The reaction [C4H9S]* + TiBr4 → Br* + [C4H9S]TiBr3 at a full inhibitor layer of butanethiol (bound by BuSH → C4H9S* + ½ H2; 5.6 per nm²), less one molecule per cell, on clean TiN (100) facet (1.78 nm² periodic slab model) was studied in rev-vdW-DF2//r2SCAN+rVV10 (remark: not checked against measurements; from a constrained structure, not a true saddle; the reference layer relaxed to a lower form), where its apparent barrier (transition state vs. separated reactants) equals 1.81 eV and its activation barrier from the adsorbed state equals 2.23 eV. The reaction [C7H8N]* + HfCl4 → Cl* + [C7H8N]HfCl3 at a full inhibitor layer of p-toluidine (bound by toluidine + OH* → C7H8N* + H2O; 4.2 per nm²) on amorphous HfO2 with 6.7 OH per nm² (1.19 nm² cell) was studied in optB88-vdW//r2SCAN+rVV10 (remark: not checked against measurements; an unconfirmed saddle; one patch of a glass that a learned potential made), where its apparent barrier (transition state vs. separated reactants) equals 0.68 eV and its activation barrier from the adsorbed state equals 1.22 eV.